Simulation summary

Task: estimate the PBE+D3(BJ) result for a substitutional As impurity at the S site (site 2 of 2) in ordered CdS<sub>0.5</sub>Se<sub>0.5</sub> (P3m1, no. 156) (25% As doping).
Answer: computed E<sub>LUMO</sub> − E<sub>HOMO</sub> 0.000 eV

Task: estimate the PBE+D3 result for a substitutional Sb impurity at the As site (site 2 of 3) in GaInPAs (Pm, no. 6) (1 out of 6).
Answer: computed E<sub>LUMO</sub> − E<sub>HOMO</sub> 0.000 eV

Q: What does DFT-HSE06 give for In<sub>6</sub>PAs<sub>5</sub> (P3m1, no. 156)?
A: The computed E<sub>LUMO</sub> − E<sub>HOMO</sub> is 0.519 eV.

Q: What does PBE+D3(BJ) give for a neutral W-site vacancy (site 3 of 3) in ordered W<sub>0.75</sub>Mo<sub>0.25</sub>Se<sub>2</sub> (Pmm2, no. 25) (24-atom supercell) (remark: doubtful: the moment doesn't fit the electron count, so bands are partly filled on this k-mesh)?
A: The computed E<sub>LUMO</sub> − E<sub>HOMO</sub> is 0.000 eV.